Crystal, Method, Remark, Result
"Li hopping along Si⁰-Si³⁺-O at a Si(111)/SiO2 interface, model E (entry 1: Si-Si 2.33 Å, Si-O-Si 114°) at -1.5% strain", PET-MAD (a learned potential), -, formation energy E_f relative to the atom in bulk crystalline Si -0.312 eV; E_mig 0 eV
insertion of SiH2 into the H3C–SnH3 bond, "OrbMol (a learned potential, on PBE0 structures)", -, insertion barrier height 3.27 kJ mol⁻¹; ΔE of reaction -252.64 kJ mol⁻¹
oxygen on Hf(0001), "BEEF-vdW (VASP, free layers: 2, layers: 5)", -, O adsorption energy at 1/4 ML coverage -5.96 eV; differential O chemisorption energy (1/4 → 1/2 ML) -5.73 eV; adsorbate-induced work function change at 1/4 ML -0.27 eV; wavenumber of the perpendicular mode of adsorbed O at 1/4 ML 426 cm⁻¹
O/Pt(111) system after a total O2 exposure of 1000 L at T = 300 K, kinetic Monte Carlo on the mean of r2SCAN and BEEF-vdW, a saddle wasn't confirmed, coverage of adsorbed oxygen 0.092 ML
"Σ19(116) grain boundary in Mo with S at interstitial site 1, O at interstitial site 2 and substitutional O at the tight site", "LDA (SIESTA, on a learned potential's structure, single-ζ)", -, specific resistance AR 1.282 fΩ m²
"Si-site Sn at the junction of amorphous Ti0.50(Si,Ge)0.50 with Si0.5Ge0.5 (sample no. 15, layer 3, site no. 1, local environment: 2 Ge, 2 Si)", HSE06+SOC, -, segregation energy relative to the bulk 0.0954 eV; n-SBH change -0.0609 eV
"Σ7(123) grain boundary in Mo with S for its roomy atom, in a 2-fold cell", PET-MAD (a learned potential), -, average segregation energy per defect -0.707 eV; grain-boundary free volume 0.698 angstrom
"Pb migration along O–Si⁴⁺–O at the Si(001)/SiO2 interface (model A, site 1, Si–O–Si angles 118° and 132°)", PET-MAD (a learned potential), -, formation energy E_f relative to the atom in bulk crystalline Si 2.94 eV; reaction energy ΔE for the diffusion step -0.147 eV